DFT results

We ran DFT (r2SCAN) on a Zn atom (bonded to 4 O; 3.16 Å from the defect) at interstitial H (charge -1; as H on metal; nearest metals Ga at 1.6 Å, Ga at 2.4 Å, Zn at 3.0 Å, Zn at 3.2 Å and Zn at 3.3 Å) in a-Ga-Zn-O (cation ratio Ga:Zn = 1:2) (remark: not checked against measurements; a learned potential made the glass; usually not the lowest form at this charge; includes a lasting rearrangement of the glass; without the cell's charged background, about 0.2 eV higher per unit of positive charge; with the core hole its sign may differ) and found that its ΔEB(Zn 1s, initial state) with respect to the pristine-film Zn average is -0.50 eV and its initial-state chemical shift of the Zn 1s XPS binding energy from the same atom's defect-free value is 0.01 eV.